Calculated properties

compound & symmetry & case & theory & remark & result & experiment \\
\hline
ordered GaTe$_{0.5}$Se$_{0.5}$ & - & free-standing 2D crystal & SevenNet-0 (machine-learned potential) & - & mixing energy relative to isostructural GaTe and GaSe sheets 1.414 meV per atom & - \\
Nb$_{2}$Ta$_{2}$CN$_{3}$ & No. 156 & - & DFT (PBE) & - & mean atomic volume 11.1 Å3/atom & - \\
Mo3TlTe3 & P63/m & (10-10) surface, 8.4 Å film & rSCAN & doubtful: it includes the strain energy of another functional's geometry & specific surface energy 0.12 J m-2 & - \\
Nb & Im-3m & (110) surface, 4.6 Å film & DFT (PBEsol) & - & specific surface energy 2.34 J m-2 & Nb (Im-3m): mean surface energy = 2.1 J/m² (high temperature, printed temperature unit doubtful) \\
SrAu5 & P6/mmm & Cs substituting for Sr, 25% Cs & TPSS & - & density of electronic states g(E) within roughly 0.4 eV on either side of the Fermi level 0.350 states/eV per atom & - \\
(010)-oriented MgSnO$_{2}$ surface & No. 11 & d$_{slab}$ = 5.3 Å & DFT (PBEsol) & - & CBM depth below vacuum 3.06 eV & - \\
(110)-oriented AlGa$_{2}$Sb$_{3}$ surface & No. 20 & d$_{slab}$ = 17.4 Å & DFT (PBEsol) & - & specific surface energy 0.83 J m-2 & - \\
SnVS$_{2}$Se$_{2}$ & No. 6 & free-standing 2D crystal, 2L & PBE+D3(BJ) & - & ⟨d$_{NN}$⟩ 2.451 angstrom; vertical distance between the top and bottom atoms 8.755 angstrom; average interlayer distance d 5.771 angstrom & - \\
(001)-oriented B1 CaSe surface & - & d$_{slab}$ = 11.8 Å & r2SCAN meta-GGA & doubtful: it includes the strain energy of another functional's geometry & specific surface energy 0.43 J m-2 & - \\
KLaTe2 & R-3m & neutral K interstitial, 28-atom cell & DFT (PBE) & doubtful & total magnetic moment per cell 0.025 μ_B; largest local spin magnetic moment μ$_{spin}$ 0.002 μ_B & - \\
(001)-oriented YGe$_{3}$ surface & No. 63 & d$_{slab}$ = 3.9 Å & DFT (PBEsol) & - & work function Φ 4.29 eV & - \\
tetrataenite (FeNi) & - & (110) surface, d$_{slab}$ = 5.2 Å & DFT (PBEsol) & - & ⟨d$_{NN}$⟩ 2.440 angstrom; distance between the top and bottom atomic planes of the slab 3.460 angstrom; minimum interatomic distance 2.428 angstrom & - \\